Simulation summary

When ZnIrMg(110) (No. 107) (4.4 Å thin film) is calculated with r²SCAN+SOC (remark: doubtful: it includes the strain energy of another functional's geometry), the surface energy is 1.4 J/m2.

When diiron carbide(010) (No. 57) (4.9 Å thin film) is calculated with SevenNet-0 (machine-learned potential), the surface energy is 3.2 J/m2.

We ran DFT-HSE06 on Y2NBi(100) (No. 129) (4.5 Å thin film) (remark: doubtful: it includes the strain energy of another functional's geometry) and found that its surface energy is 0.9 J/m2.

When Cu4Co3(010) (No. 44) (8.9 Å thin film) is calculated with DFT-PBEsol, the surface energy is 2.3 J/m2.

We ran DFT-HSE06 on CoMn(100) (No. 51) (9.7 Å thin film) (remark: doubtful: it includes the strain energy of another functional's geometry) and found that its surface energy is 3.3 J/m2.

When aluminum(III) oxide(10-10) (No. 194) (5.2 Å thin film) is calculated with rigid-ion Morse (force field), the surface energy is 2.3 J/m2. When Al2O3 (phase not stated) is measured, the mean surface energy is 0.905 J/m² (face).

We ran DFT-PBEsol on Cu3SrSi2(10-10) (No. 194) (10.4 Å thin film) and found that its surface energy is 1.4 J/m2.

When CoBa2N2(001) (No. 139) (6.3 Å thin film) is calculated with DFT-PBEsol, the surface energy is 0.5 J/m2.

We ran DFT-PBEsol on the (001) surface of BaAsF (Cmcm) (8.7 Å film) and found that its surface energy is 0.5 J/m2.

When HfSc2B6(10-10) (No. 191) (9.4 Å thin film) is calculated with DFT-HSE06 (remark: doubtful: it includes the strain energy of another functional's geometry), the surface energy is 3.3 J/m2.

We ran r²SCAN+SOC on the (11-20) surface of SrSn2As2 (R-3m) (6.3 Å film) (remark: doubtful: it includes the strain energy of another functional's geometry) and found that its surface energy is 0.5 J/m2.

We ran PET-OMat-S (machine-learned potential) on Cd2Pb4S3Se3(010) (No. 12) (6.2 Å thin film) and found that its surface energy is 0.4 J/m2.